Simulation summary

a (11$\bar{2}$0)-oriented Rh$_5$CuIn$_6$ surface in P$\bar{3}$m1 was studied in r2SCAN+rVV10, where its work function equals 4.7 eV.